Simulation summary

We ran rev-vdW-DF2 on the band of the Si-O stretch of OH bonded to Hf and Si (2 modes per cell) at the reacting site after the step O-H* + HfCl4 → O-HfCl3* + HCl on α-quartz SiO₂(101̄0) slab with vicinal silanols at 7.6 per nm² (lateral cell size 1.3 nm²) (remark: such values missed their lab check in r2SCAN+rVV10; the product may have lower forms) and found that its intensity-weighted average harmonic wavenumber is 861 cm-1.
When the C–Re complex (C_S–Re_Mo) in molybdenite (MoS₂) (P6₃/mmc) (2H polytype, at the measured lattice, charge +1, Cs symmetry, local vibrational mode: the 2nd highest of 3, mainly a stretch of Re-C) is calculated with r2SCAN, the harmonic vibrational frequency is 625 cm-1 and the harmonic vibrational wavenumber after ¹²C → ¹³C isotopic substitution of the defect's C is 602 cm-1.
When the band of the symmetric N-H stretch of weakly hydrogen-bonded NH2 bonded to Hf and Si (the higher in wavenumber of 2 such; one mode per cell) at the reacting site after the step N-HfCl2(NH2)* + NH3 → N-HfCl(NH2)2* + HCl (earlier: HfCl4 binds at N-H and loses Cl as HCl, then NH3 replaces the grafted group's Cl with NH2, releasing HCl) on β-phase Si₃N₄ (0001) surface with areal densities of 6.0 NH₂/nm² and 6.0 NH/nm² (lateral cell size 1.5 nm²) is calculated with PBEsol (remark: such values missed their lab check in r2SCAN+rVV10; the product may have lower forms), the harmonic frequency is 3399 cm-1.
When the band of the O-H stretch of weakly hydrogen-bonded OH bonded to two Al (the lower in wavenumber of 2 such; 2 modes per cell) at the reacting site after the step Ru(chd)(CO)3 → Ru(chd)(CO)2* + CO (chd = 1,3-cyclohexadiene) on hydroxylated α-Al₂O₃(0001) (15.3 bridging OH/nm²) (lateral cell size 1.4 nm²) is calculated with r2SCAN+rVV10 (remark: such values missed their lab check in r2SCAN+rVV10; the product may have lower forms), the intensity-weighted average harmonic wavenumber is 3757 cm-1 and the harmonic wavenumber with deuterium substituted for hydrogen is 2735 cm-1.
We ran rev-vdW-DF2 on the band of the Sn-Cl stretch of Cl bonded to Sn (one mode per cell) at the reacting site after the step MoO2Cl2 → MoO2Cl* + Cl* on adsorbate-free rutile SnO₂(110) (lateral cell size 1.3 nm²) (remark: such values missed their lab check in r2SCAN+rVV10; the product may have lower forms; less sure, as it couples to atoms that were held) and found that its harmonic frequency is 335 cm-1.
We ran r2SCAN on the La–Si complex (La_Zr–Si_Hf) in HfZrO₄ (hafnium zirconium oxide) (Pc) (polar orthorhombic phase, Hf and Zr in alternate (001) planes, charge -1, C1 symmetry, local vibrational mode: the 2nd highest of 3) (remark: its lab check passed, but had no case like this; may lie within the host's longitudinal optical band) and found that its harmonic vibrational frequency is 829 cm-1, its harmonic wavenumber for ²⁸Si → ³⁰Si isotopic substitution at the Si atom of the defect is 822 cm-1 and its harmonic wavenumber after ¹⁶O → ¹⁸O isotopic substitution of one oxygen atom 1.68 Å from the defect's silicon is 820 cm-1.
We ran r2SCAN on the P–P complex (P_In–P_In) in ZB InP (charge -2, C1 symmetry, local vibrational mode: the 2nd highest of 10 found about its light atoms) (remark: further local modes may be missing) and found that its harmonic vibrational frequency is 461 cm-1 and its ω_harm (64-site cell, 1 k-point) is 460 cm-1.
We ran r2SCAN on the Ge–Si complex (Ge_Y–Si_Y) in cubic Y₂O₃ (Ia3̄) (charge -2, C1 symmetry, local vibrational mode: the highest of 3, mainly a stretch of O-Si) (remark: its lab check passed, but had no case like this) and found that its harmonic vibrational frequency is 857 cm-1, its harmonic wavenumber for ²⁸Si → ³⁰Si isotopic substitution at the Si atom of the defect is 846 cm-1 and its harmonic wavenumber after ¹⁶O → ¹⁸O isotopic substitution of one oxygen atom 1.65 Å from the defect's silicon is 832 cm-1.